According to PBEsol, the Zr7ReN8(210) surface in Fm-3m, No. 225 has a surface energy of 2.2 J/m2.
According to r2SCAN, the (221) surface of WFeIr2 in Cmcm has a work function of 5.1 eV.
According to r2SCAN, the Ba4ZnO5(141) surface in Imm2, No. 44 (remark: perhaps lowered by a distortion) has a surface energy of 0.7 J/m2.
At the HSE06 level, Ti8Sn15TeO48 in P1, No. 1 shows a magnetic moment of 0.0 μB/atom.
At the the study of doping limits (r²SCAN, against HSE06's band edges) level, ErCuOS in R-3m, No. 166 shows a p-type doping limit above the valence-band top of -0.57 eV and a n-type doping limit below the conduction-band bottom of 1.85 eV.
At the optB86b-vdW level, Cs3Li2SiAs3 in C2/m, No. 12 shows a volume of 28 Å³/atom.
At the r2SCAN level, Lu2S3 in Fddd, No. 70 shows a bulk modulus of 57 GPa.
At the r2SCAN level, Sr3GaO in Imma shows a magnetic moment of 0.0 μB/atom.
At the r2SCAN level, MgRuB2 in Pnma, No. 62 shows a density of 5.61 g/cm³, an energy above competing phases of 69 meV/atom, a cohesive energy of 5.33 eV/atom and a states at Fermi level of 0.23 per eV per atom.
According to r2SCAN, the Zr4As2O13(201) surface in C2, No. 5 has a surface energy of 0.7 J/m2.
At the r2SCAN level, Hf5Sn2B8 in P-6m2, No. 187 shows a density of 10.80 g/cm³, an energy above competing phases of 33 meV/atom, a cohesive energy of 6.73 eV/atom and a states at Fermi level of 0.12 per eV per atom.
According to r2SCAN, NaLiZr4N6 in P3112, No. 151 has a volume of 12 Å³/atom.
At the r²SCAN+U level, NiAl2TiO6 in R3, No. 146 shows an energy above competing phases of 35 meV/atom.
At the r2SCAN level, Fe6GeSb3 in R3m, No. 160 shows a volume of 16 Å³/atom.
According to r²SCANh, Sr16PtSn7O32 in P2/m, No. 10 has a calculated band gap of 3.7 eV.
According to r2SCAN, UTaC2 in Pnma has a formation energy of -0.6 eV/atom.
At the r2SCAN level, the V2W(116) surface in I4/mmm, No. 139 shows a work function of 4.0 eV.
According to HSE06, YMnWO6 in Pna21, No. 33 has a calculated band gap of 2.5 eV.
At the r2SCAN level, ZnTa2N4 in Fd-3m, No. 227 shows a bulk modulus of 223 GPa.
According to r²SCAN+rVV10, TiVTe2 in P-3m1, No. 164 has a volume of 23 Å³/atom.
At the r2SCAN level, the Al6F19(10-1) surface in P1, No. 1 (remark: may be polar) shows a surface energy of 0.9 J/m2.
According to r²SCAN+U, Fe2RhO3(BO3) in Pm has a magnetic moment of 0.0 μB/atom.
According to r2SCAN, the Nd3MgAlS7(20-21) surface in P63, No. 173 has a surface energy of 0.8 J/m2.
At the LDA level, Sc5Pd4Pt5ZnSn4 in I-4, No. 82 shows a density of 11.14 g/cm³, an energy above competing phases of 33 meV/atom and a states at Fermi level of 0.50 per eV per atom.
At the a hydrogen-like model (on r²SCAN+rVV10's band mass) level, a F dopant on an O site in tetragonal beta-Bi2O3 (remark: a hydrogen-like estimate) shows a dopant donor level below the conduction-band bottom, by HSE06 of 0.00 eV and a defect's deepest level by HSE06, from the nearer band edge of 0.00 eV.
At the G0W0 with spin-orbit coupling level, CdAl12Sn5O24 in Pm shows a calculated band gap of 4.8 eV.
At the r²SCAN+D4 level, RaZnAlSbTe2 in P2221 shows a magnetic moment of 0.0 μB/atom.
According to the study of a defect (r²SCAN, against HSE06's band edges, with one trapped carrier's self-interaction removed), a H interstitial in Rb2Cu2HfTe4 in P42/mcm, No. 132 has a defect's formation energy in mid-gap, under the growth that favours it of 1.72 eV.
According to r2SCAN, La2Sc2Si2B in I4/mmm, No. 139 has a formation energy of -0.6 eV/atom.
At the r2SCAN level, the Cu3Nb7O19(10-10) surface in P63/m, No. 176 shows an ionization potential of 6.6 eV.
According to r2SCAN, the Cu2O3(311) surface in Fdd2, No. 43 (remark: may be polar) has a surface energy of 0.9 J/m2.
According to HSE06, Ba5Ru8O24(O2)2 in C2/m, No. 12 has a calculated least direct gap of 2.02 eV.